{"formula": "Ga3AlAs3Sb", "sg": "R3m", "case": "P substituting for As (site 2 of 3), 1 in 12", "xc": "HSE06", "remark": "doubtful: it includes the strain energy of another functional's geometry", "substitution energy E_sub [eV]": 0.06}
{"formula": "Mg4Zn3O7", "sg": "R3", "case": "neutral Zn vacancy (V_Zn), 28-atom cell, from the pure elements", "xc": "HSE06", "remark": "doubtful: it includes the strain energy of another functional's geometry", "E_form [eV]": 6.21}
{"formula": "Ba2PtSi", "sg": "R3m", "case": "(11-20) surface, 4.3 Å film", "xc": "r2SCAN+SOC", "remark": "doubtful", "electronic DOS in a window of about ±0.2 eV centered on the Fermi energy [states/eV per atom]": 0.876}
{"formula": "Cs2KMoBr3Cl3", "sg": "Fmm2", "xc": "HSE06", "density [g/cm³]": 3.519, "avg. NN distance rNN [Å]": 2.835, "unit-cell parameter a [Å]": 10.92, "cell parameter along the b axis [Å]": 11.50, "unit-cell parameter c [Å]": 11.23, "mean nearest-neighbor distance dNN(Br) [Å]": 2.604}
{"formula": "Ta2NbIn2Se6", "sg": "C2", "case": "Hf substituting for Ta (Hf_Ta), 1 in 6", "xc": "r2SCAN+rVV10", "electronic DOS in a window of about ±0.4 eV centered on the Fermi energy [states/eV per atom]": 0.325}
{"formula": "L12 TiAl3", "xc": "PBEsol", "atomic volume [A^3/atom]": 15.4}
{"formula": "Sc6ZrSe8", "sg": "I4/mmm", "case": "neutral Se vacancy (V_Se) (5-fold site), 30-atom cell, from the pure elements", "xc": "SCAN", "remark": "doubtful: it includes the strain energy of another functional's geometry", "E_form [eV]": 3.80}
{"formula": "Cr2PdTe6", "sg": "P-31m", "xc": "LDA", "electronic DOS in a window of about ±0.2 eV centered on the Fermi energy [states/eV per atom]": 0.459, "spin polarization ratio near the Fermi energy [%]": 34.20, "max. atomic spin moment ms [μ_B]": 2.638}
{"formula": "SrYZn2Ga2", "sg": "P-3m1", "case": "(11-20) facet, 8.9 Å film", "xc": "r2SCAN+SOC", "remark": "doubtful: it includes the strain energy of another functional's geometry", "surface energy per unit area [J/m²]": 1.22}
{"formula": "Ba2Sr2P2O", "sg": "I4/mmm", "case": "(100) facet, 7.2 Å film", "xc": "SG4", "E_vac − EF [eV]": 2.41}
{"formula": "Y4CoPd", "sg": "C2/c", "case": "(110) surface, 12.7 Å film", "xc": "r2SCAN", "avg. NN distance rNN [Å]": 2.757, "vertical distance between the film's topmost and bottommost nuclei [Å]": 10.86, "separation of the closest pair of atoms [Å]": 2.592}
{"formula": "Sr2FeNbO6", "sg": "P21/c", "case": "(010) facet, 8.3 Å film", "xc": "HSE06", "remark": "not the ground state", "avg. NN distance rNN [Å]": 2.017, "vertical distance between the film's topmost and bottommost nuclei [Å]": 7.616, "separation of the closest pair of atoms [Å]": 1.772}
{"formula": "MgPdAu6", "sg": "I4/mmm", "xc": "r2SCAN", "electronic DOS in a window of about ±0.2 eV centered on the Fermi energy [states/eV per atom]": 0.288}
{"formula": "PtCu6Zn", "sg": "P-6m2", "case": "Ag substituting for Cu (Ag_Cu) (site 1 of 2), 1 in 18", "xc": "r2SCAN", "unit-cell parameter a [Å]": 5.194, "unit-cell parameter c [Å]": 4.255, "mean dopant-site bond length (CN = 12) [Å]": 2.652, "change in cell volume per atom [%]": 2.102}
{"formula": "HfPt3Pd4", "sg": "Immm", "case": "(010) surface, 9.9 Å film", "xc": "rev-vdW-DF2", "remark": "doubtful: it includes the strain energy of another functional's geometry", "surface energy per unit area [J/m²]": 2.21}
{"formula": "AgBC4N4", "sg": "P-43m", "case": "Ti substituting for Ag (Ti_Ag), 1 in 4", "xc": "PBEsol+DMFT", "highest long-lived on-site d-electron moment in the paramagnetic (PM) phase [μ_B]": 1.147, "maximum equal-time d-shell moment [μ_B]": 1.640}